crystal & system & functional & remark & average bond length d$_{avg}$ of O coordinated to 2 metal atoms at the surface with higher E$_{vac}$ [angstrom] & mean QTAIM charge of O coordinated by 2 cations at the surface with the higher vacuum level [e] & average bond length d$_{avg}$ of O coordinated to 3 metal atoms at the surface with higher E$_{vac}$ [angstrom] & mean QTAIM charge of O coordinated by 3 cations at the surface with the higher vacuum level [e] & average bond length d$_{avg}$ of O coordinated to 4 metal atoms at the surface with higher E$_{vac}$ [angstrom] & mean QTAIM charge of O coordinated by 4 cations at the surface with the higher vacuum level [e] \\
\hline
slab model of the monoclinic Hf$_{0.5}$Zr$_{0.5}$O$_2$ (111) surface (P21/c, free-standing, 5 cation layers) & clean slab, biaxial strain ε = -1.5%, Hf planes alternating with Zr planes & r2SCAN+rVV10 & not checked against measurements & 1.99 & -1.25 & 2.14 & -1.33 & 2.20 & -1.34 \\